Simulation summary

crystal & symmetry & system & theory & result \\
\hline
α-Al$_2$O$_3$ & R$\bar{3}$c & zirconium–nitrogen defect pair ($\mathrm{Zr_{Al}}$–$\mathrm{N_{O}}$), charge +1, spin 1/2, about C1 symmetry, nucleus: O with 4 Al at 1.85 to 2.02 Å, 2.62 Å from the atom with the most spin & DD-PBE0 on HSE06 geometries & ¹⁷O A$_{iso}$ -16.4 MHz; uniaxial hyperfine constant b of the oxygen-17 nucleus (A∥ = a + 2b) -7.34 MHz; e²qQ/h for ¹⁷O 2.31 MHz; Voronoi spin population of the atom 0.041 electrons \\
monoclinic HfO$_2$ & - & tantalum–sulfur defect pair ($\mathrm{Ta_{Hf}}$–$\mathrm{S_{O}}$), charge 0, spin 1/2, on the O site with 3 Hf at a mean 2.08 Å, about C1 symmetry, nucleus: O with 1 Ta at 2.11 Å and 3 Hf at 2.14 to 2.25 Å, 2.11 Å from the atom with the most spin & PBEsol on HSE06 geometries & ¹⁷O A$_{iso}$ 0.55 MHz; uniaxial hyperfine constant b of the oxygen-17 nucleus (A∥ = a + 2b) -6.60 MHz; Voronoi spin population of the atom 0.061 electrons \\
monoclinic ZrO$_2$ & P2$_1$/c & silicon–niobium defect pair ($\mathrm{Si_{Zr}}$–$\mathrm{Nb_{Zr}}$), charge -1, spin 1, about C1 symmetry, nucleus: O with 3 Zr at 2.14 to 2.22 Å and 1 Nb at 2.21 Å, 2.21 Å from the atom with the most spin & hybrid DFT (HSE06) & ¹⁷O A$_{iso}$ 0.91 MHz; uniaxial hyperfine constant b of the oxygen-17 nucleus (A∥ = a + 2b) -2.37 MHz; e²qQ/h for ¹⁷O -1.07 MHz; asymmetry parameter η 0.27; Voronoi spin population of the atom 0.053 electrons; p-orbital spin population in the atom's PAW sphere 0.007 electrons \\